Calculated properties

Calculations on the gas-phase dissociation IrMe2 → IrMe + CH3 with ωB97M-V//ωB97X-D3(BJ) (remark: not checked against measurements) yield a bond dissociation energy at 0 K of 2.61 eV. With PBE0-D3(BJ)//ωB97X-D3(BJ), we obtain for the gas-phase dissociation CH2C≡CH → C2H + CH2 (parent molecule: propargyl radical) (remark: not checked against measurements) a bond dissociation energy at 0 K of 6.44 eV. Calculations on the gas-phase dissociation Ru(acac)2 → Ru(acac) + acac (acac: acetylacetonato) with B2GP-PLYP-D3(BJ)//ωB97X-D3(BJ) (remark: not checked against measurements; a ground state's spin is unsure) yield a bond dissociation energy at 0 K of 4.69 eV. With r2SCAN-D4//ωB97X-D3(BJ), we obtain for the gas-phase dissociation BCl(NMe2) → BCl + NMe2 (remark: not checked against measurements) a bond dissociation energy at 0 K of 3.86 eV. With PBE0-D3(BJ)//ωB97X-D3(BJ), we obtain for the gas-phase dissociation Hf(OMe)3(SMe) → Hf(OMe)2(SMe) + OCH3 (remark: not checked against measurements) a bond dissociation energy at 0 K of 4.98 eV. With r2SCAN-D4//ωB97X-D3(BJ), we obtain for cleavage of the ZnCl2–PH3 bond in gas-phase ZnCl2(PH3) (remark: not checked against measurements) a bond dissociation energy at 0 K of 0.46 eV. With r2SCAN-D4//ωB97X-D3(BJ), we obtain for the gas-phase dissociation LaH(OMe)2 → LaH(OMe) + OCH3 (remark: not checked against measurements) a bond dissociation energy at 0 K of 4.52 eV. Calculations on the gas-phase dissociation Fe(CO)3(NH3) → Fe(CO)2(NH3) + CO with ωB97M-V//ωB97X-D3(BJ) (remark: not checked against measurements; spin-contaminated) yield a bond dissociation energy at 0 K of 1.34 eV. Calculations on the gas-phase dissociation SiI → Si + I with r2SCAN-D4//ωB97X-D3(BJ) (remark: not checked against measurements) yield a bond dissociation energy at 0 K of 3.13 eV. Calculations on the gas-phase dissociation SiF2(OMe) → SiF(OMe) + F with PBE0-D3(BJ)//ωB97X-D3(BJ) (remark: not checked against measurements) yield a bond dissociation energy at 0 K of 4.49 eV. With B2GP-PLYP-D3(BJ)//ωB97X-D3(BJ), we obtain for the gas-phase dissociation Rh(EtCp) → Rh + EtCp (remark: not checked against measurements; a ground state's spin is unsure; an atom's spin-orbit lowering may be too small) a bond dissociation energy at 0 K of 3.18 eV. Calculations on the gas-phase dissociation Zr(NH2)4 → Zr(NH2)3 + NH2 with r2SCAN-D4//ωB97X-D3(BJ) (remark: not checked against measurements) yield a bond dissociation energy at 0 K of 4.02 eV.